Computed values

Task: estimate the transition-state theory on r²SCAN+rVV10 result for the reaction CoCp(CO)2 → C7H4CoO2* + H* (by C-H scission; CoCp(CO)2 = dicarbonyl(cyclopentadienyl)cobalt) on Cu2O(100) with 5.6 bridging OH/nm² (model of native copper oxide) (A = 1.43 nm², P = 10 Pa) (remark: this method missed its lab check on sticking probabilities; a by-product's leaving isn't counted; the product can fall back, so it assumes a further step that takes 1 s; with estimated vibrations).
Answer: lg(r_net / s⁻¹) per site, competing pathways excluded, T = 150 °C -6.6, lg(r_net / s⁻¹) per site, competing pathways excluded, T = 250 °C -5.5, lg(r_net / s⁻¹) per site, competing pathways excluded, T = 350 °C -5.6 and lg(r_net / s⁻¹) per site, competing pathways excluded, T = 450 °C -6.7

Task: estimate the transition-state theory on rev-vdW-DF2//r²SCAN+rVV10 result for the reaction [C2H3O2]* + Hf(OiPr)4 → OiPr* + [C2H3O2]Hf(OiPr)3* (Hf(OiPr)4 = tetraisopropoxohafnium) at a full inhibitor layer of acetic acid (bound by AcOH → C2H3O2* + ½ H2; 7.4 per nm²), less one molecule per cell, on pristine W(110) (A = 1.48 nm², P = 10 Pa) (remark: not checked against measurements; from a constrained structure, not a true saddle; the final products' energy is unknown; with estimated vibrations).
Answer: lg(r_net / s⁻¹) per site, competing pathways excluded, T = 150 °C -54.6, lg(r_net / s⁻¹) per site, competing pathways excluded, T = 250 °C -45.3 and lg(r_net / s⁻¹) per site, competing pathways excluded, T = 350 °C -38.9

Q: What does transition-state theory on optB88-vdW//r²SCAN+rVV10 give for the reaction BuPO3H2 → PC4H11O2* + O* (BuPO3H2 = butylphosphonic acid) on pristine Mo(110) (A = 1.12 nm², P = 10 Pa) (remark: r2SCAN+rVV10 missed its lab check on sticking probabilities; with estimated vibrations)?
A: The lg(r_net / s⁻¹) per site, competing pathways excluded, T = 150 °C is 4.1, the lg(r_net / s⁻¹) per site, competing pathways excluded, T = 250 °C is 4.3, the lg(r_net / s⁻¹) per site, competing pathways excluded, T = 350 °C is 4.3 and the lg(r_net / s⁻¹) per site, competing pathways excluded, T = 450 °C is 4.2.

Task: estimate the transition-state theory on rev-vdW-DF2//r²SCAN+rVV10 result for the reaction GaCl3 → GaCl2* + Cl* on TiN (100), bare (A = 1.16 nm², P = 10 Pa) (remark: this method missed its lab check on sticking probabilities; a higher saddle may lie on the way; other bonds change too; the adsorbed molecule has a nearly broken bond; the product can fall back, so it assumes a further step that takes 1 s; the saddle may be that of another motion).
Answer: lg(r_net / s⁻¹) per site, competing pathways excluded, T = 150 °C -0.2, lg(r_net / s⁻¹) per site, competing pathways excluded, T = 250 °C -0.2, lg(r_net / s⁻¹) per site, competing pathways excluded, T = 350 °C -0.2 and lg(r_net / s⁻¹) per site, competing pathways excluded, T = 450 °C -0.2

Task: estimate the transition-state theory on r²SCAN+rVV10 result for the reaction MoO2Br2 → MoOBr2(H)* + O* (in which its Mo-O bond parts, with what it took from the surface in brackets) on H-capped silicon (100)-(2×1) surface, one H on each atom of the dimers (A = 1.18 nm², P = 10 Pa) (remark: this method missed its lab check on sticking probabilities).
Answer: lg(r_net / s⁻¹) per site, competing pathways excluded, T = 150 °C -6.9, lg(r_net / s⁻¹) per site, competing pathways excluded, T = 250 °C -5.8, lg(r_net / s⁻¹) per site, competing pathways excluded, T = 350 °C -5.1 and lg(r_net / s⁻¹) per site, competing pathways excluded, T = 450 °C -4.8

Q: What does transition-state theory on optB88-vdW//r²SCAN+rVV10 give for the reaction [C4H9S]* + Hf(NMe2)4 → NMe2* + [C4H9S]Hf(NMe2)3 (Hf(NMe2)4 = tetrakis(dimethylamido)hafnium) at a full inhibitor layer of butanethiol (bound by BuSH → C4H9S* + ½ H2; 5.7 per nm²) on pristine Ru(0001) (A = 1.57 nm², P = 10 Pa) (remark: not checked against measurements; a surface atom is drawn up, over an unknown barrier; an inhibitor lifts off the surface, over an unknown barrier; from a constrained structure, not a true saddle; the final products' energy is unknown; with estimated vibrations)?
A: The lg(r_net / s⁻¹) per site, competing pathways excluded, T = 150 °C is -57.9, the lg(r_net / s⁻¹) per site, competing pathways excluded, T = 250 °C is -48.1 and the lg(r_net / s⁻¹) per site, competing pathways excluded, T = 350 °C is -41.4.

Task: estimate the transition-state theory on r²SCAN+rVV10 result for the reaction PhSH → SPh* + H* (by S-H scission; PhSH = benzenethiol) on amorphous HfO2 surface bearing 6.7 OH groups per nm² (A = 1.19 nm², P = 10 Pa) (remark: this method missed its lab check on sticking probabilities; one patch of a glass that a learned potential made; the product can fall back, so it assumes a further step that takes 1 s; with estimated vibrations).
Answer: lg(r_net / s⁻¹) per site, competing pathways excluded, T = 150 °C -2.1, lg(r_net / s⁻¹) per site, competing pathways excluded, T = 250 °C -4.4, lg(r_net / s⁻¹) per site, competing pathways excluded, T = 350 °C -5.9 and lg(r_net / s⁻¹) per site, competing pathways excluded, T = 450 °C -7.0

Task: estimate the transition-state theory on ωB97M-V//r²SCAN+rVV10 result for the reaction O-H* + Si2H6 → O-SiH3* + SiH4 on methylated amorphous SiO2 with 2.8 × 10¹⁴ Si-CH3/cm² and 1.4 × 10¹⁴ OH/cm² (SiOCH model) (A = 1.45 nm², P = 10 Pa) (remark: r2SCAN+rVV10 missed its lab check on sticking probabilities; one patch of a glass that a learned potential made; the slab may have a lower form; with estimated vibrations).
Answer: lg(r_net / s⁻¹) per site, competing pathways excluded, T = 150 °C -16.7, lg(r_net / s⁻¹) per site, competing pathways excluded, T = 250 °C -13.4, lg(r_net / s⁻¹) per site, competing pathways excluded, T = 350 °C -11.1 and lg(r_net / s⁻¹) per site, competing pathways excluded, T = 450 °C -9.5

Task: estimate the transition-state theory on rev-vdW-DF2//r²SCAN+rVV10 result for the reaction [C4H9S]* + Ru(EtCp)2 → EtCp* + [C4H9S]Ru(EtCp) (Ru(EtCp)2 = bis(ethylcyclopentadienyl)ruthenium) at a full inhibitor layer of butanethiol (bound by BuSH + OH* → C4H9S* + H2O; 5.2 per nm²), less one molecule per cell, on amorphous InGaZnO4 with 6.9 OH per nm² (1.16 nm² cell, gas at 10 Pa) (remark: not checked against measurements; a lower path may exist; from a constrained structure, not a true saddle; one patch of a glass that a learned potential made; the final products' energy is unknown; the slab has a lower form; with estimated vibrations).
Answer: lg(r_net / s⁻¹) per site, competing pathways excluded, T = 150 °C -47.9, lg(r_net / s⁻¹) per site, competing pathways excluded, T = 250 °C -39.1 and lg(r_net / s⁻¹) per site, competing pathways excluded, T = 350 °C -33.1

Task: estimate the transition-state theory on optB88-vdW//r²SCAN+rVV10 result for the reaction O-[C6H11]* + MoCl5 → O-MoCl4* + [C6H11]Cl at a full inhibitor layer of 3-hexyne (bound by hexyne + H* → C6H11*; 2.7 per nm²), less one molecule per cell, on amorphous MoO3 with an OH density of 4.1 nm⁻², as a model of native Mo oxide (A = 1.46 nm², P = 10 Pa) (remark: not checked against measurements; a structure isn't fully relaxed; from a constrained structure, not a true saddle; one patch of a glass that a learned potential made; with estimated vibrations).
Answer: lg(r_net / s⁻¹) per site, competing pathways excluded, T = 250 °C -11.6, lg(r_net / s⁻¹) per site, competing pathways excluded, T = 400 °C -9.4 and lg(r_net / s⁻¹) per site, competing pathways excluded, T = 550 °C -8.0

Task: estimate the transition-state theory on ωB97M-V//r²SCAN+rVV10 result for the reaction MoO2(acac)* + H2 → MoHO2* + Hacac on β-Si3N4(0001) with 6.0 OH and 6.0 NH per nm², carrying the product of O-H* + MoO2(acac)2 → O-MoO2(acac)* + Hacac (A = 1.50 nm², P = 10 Pa) (remark: not checked against measurements; the slab has a lower form).
Answer: lg(r_net / s⁻¹) per site, competing pathways excluded, T = 150 °C -14.4, lg(r_net / s⁻¹) per site, competing pathways excluded, T = 250 °C -11.2, lg(r_net / s⁻¹) per site, competing pathways excluded, T = 350 °C -9.0 and lg(r_net / s⁻¹) per site, competing pathways excluded, T = 450 °C -7.4

Q: What does transition-state theory on optB88-vdW//r²SCAN+rVV10 give for the reaction O-H* + Ru(PhEt)(Et-chd) → O-Ru(PhEt)(Et-chd·H)* (Ru(PhEt)(Et-chd) = (1-ethyl-1,4-cyclohexadiene)(ethylbenzene)ruthenium) on amorphous TiO2 surface bearing 4.1 OH groups per nm² (A = 1.46 nm², P = 10 Pa) (remark: r2SCAN+rVV10 missed its lab check on sticking probabilities; a higher saddle may lie on the way; a lower path may exist; crowded by its periodic images; one patch of a glass that a learned potential made; the product can fall back, so it assumes a further step that takes 1 s; the saddle covers only part of the step)?
A: The lg(r_net / s⁻¹) per site, competing pathways excluded, T = 150 °C is -0.1, the lg(r_net / s⁻¹) per site, competing pathways excluded, T = 250 °C is -0.6, the lg(r_net / s⁻¹) per site, competing pathways excluded, T = 350 °C is -2.7 and the lg(r_net / s⁻¹) per site, competing pathways excluded, T = 450 °C is -4.5.

Task: estimate the transition-state theory on optB88-vdW//r²SCAN+rVV10 result for the reaction [C2H3O2]* + Ru(tmm)(CO)3 → [C2H3O2]Ru(tmm)(CO)2* + CO (Ru(tmm)(CO)3 = tricarbonyl(trimethylenemethane)ruthenium) at a full inhibitor layer of acetic acid (bound by AcOH + OH* → C2H3O2* + H2O; 3.8 per nm²) on disordered RuO2 layer on Ru(0001), with 3.8 OH per nm² (a model of ruthenium's native oxide) (1.57 nm² cell, gas at 10 Pa) (remark: not checked against measurements; an unconfirmed saddle; its electronic state is in doubt; one patch of a glass that a learned potential made; with estimated vibrations).
Answer: lg(r_net / s⁻¹) per site, competing pathways excluded, T = 150 °C -13.0, lg(r_net / s⁻¹) per site, competing pathways excluded, T = 250 °C -10.8 and lg(r_net / s⁻¹) per site, competing pathways excluded, T = 350 °C -9.2

Q: What does transition-state theory on r²SCAN+rVV10 give for the reaction Ru(tmm)(CO)3 → C7H5O3Ru* + H* (by C-H scission, and then H2O leaves to the gas, taking the surface's OH with it; Ru(tmm)(CO)3 = tricarbonyl(trimethylenemethane)ruthenium) on wurtzite CoO(0001) with 5.7 bridging OH per nm² (a model of cobalt's native oxide) (1.40 nm² cell, gas at 10 Pa) (remark: this method missed its lab check on sticking probabilities; a lower path may exist; an upper limit; with estimated vibrations)?
A: The lg(r_net / s⁻¹) per site, competing pathways excluded, T = 150 °C is -9.8, the lg(r_net / s⁻¹) per site, competing pathways excluded, T = 250 °C is -7.4, the lg(r_net / s⁻¹) per site, competing pathways excluded, T = 350 °C is -5.7 and the lg(r_net / s⁻¹) per site, competing pathways excluded, T = 450 °C is -4.5.

Task: estimate the transition-state theory on rev-vdW-DF2//r²SCAN+rVV10 result for the reaction CoCp2 → Co(C5H5)* + C5H5* (CoCp2 = bis(cyclopentadienyl)cobalt) at a full inhibitor layer of aniline (bound by aniline → C6H6N* + ½ H2; 5.4 per nm²) on pristine Cu(111) (A = 1.48 nm², P = 10 Pa) (remark: not checked against measurements; a surface atom is drawn up, over an unknown barrier; from a constrained structure, not a true saddle; the final products' energy is unknown; with estimated vibrations).
Answer: lg(r_net / s⁻¹) per site, competing pathways excluded, T = 150 °C -40.6, lg(r_net / s⁻¹) per site, competing pathways excluded, T = 250 °C -32.8 and lg(r_net / s⁻¹) per site, competing pathways excluded, T = 350 °C -27.5

Task: estimate the transition-state theory on optB88-vdW//r²SCAN+rVV10 result for the reaction O-H* + Mo(PhEt)2 → O-Mo(PhEt)(PhEt·H)* (Mo(PhEt)2 = bis(ethylbenzene)molybdenum) on amorphous Al2O3 with 7.2 OH per nm² (2.22 nm² cell, gas at 10 Pa) (remark: r2SCAN+rVV10 missed its lab check on sticking probabilities; a lower path may exist; one patch of a glass that a learned potential made; other bonds change too; the product can fall back, so it assumes a further step that takes 1 s; the slab has a lower form).
Answer: lg(r_net / s⁻¹) per site, competing pathways excluded, T = 150 °C -3.4, lg(r_net / s⁻¹) per site, competing pathways excluded, T = 250 °C -5.2, lg(r_net / s⁻¹) per site, competing pathways excluded, T = 350 °C -7.0 and lg(r_net / s⁻¹) per site, competing pathways excluded, T = 450 °C -8.3

Q: What does transition-state theory on rev-vdW-DF2//r²SCAN+rVV10 give for the reaction [C4H9O3P]H* + HfCl4 → [C4H9O3P]HfCl3* + HCl at a full inhibitor layer of butylphosphonic acid (bound by BuPO3H2 → PC4H10O3* + H*; 3.8 per nm²) on clean C54-TiSi2(001) (A = 1.57 nm², P = 10 Pa) (remark: not checked against measurements; a chelated product may be lower; the slab has a lower form; with estimated vibrations)?
A: The lg(r_net / s⁻¹) per site, competing pathways excluded, T = 150 °C is 3.9, the lg(r_net / s⁻¹) per site, competing pathways excluded, T = 250 °C is 3.3 and the lg(r_net / s⁻¹) per site, competing pathways excluded, T = 350 °C is 2.7.

Q: What does transition-state theory on HSE06-D3(BJ)//r²SCAN+rVV10 give for the reaction O-H* + RuCpEt(CO)2 → O-RuEt(CO)2* + CpH (RuCpEt(CO)2 = dicarbonyl(cyclopentadienyl)(ethyl)ruthenium) on amorphous Ta2O5 surface bearing 4.7 OH groups per nm² (A = 1.27 nm², P = 10 Pa) (remark: r2SCAN+rVV10 missed its lab check on sticking probabilities; one patch of a glass that a learned potential made; the slab has a lower form; with estimated vibrations)?
A: The lg(r_net / s⁻¹) per site, competing pathways excluded, T = 150 °C is -7.8, the lg(r_net / s⁻¹) per site, competing pathways excluded, T = 250 °C is -5.5, the lg(r_net / s⁻¹) per site, competing pathways excluded, T = 350 °C is -4.4 and the lg(r_net / s⁻¹) per site, competing pathways excluded, T = 450 °C is -3.7.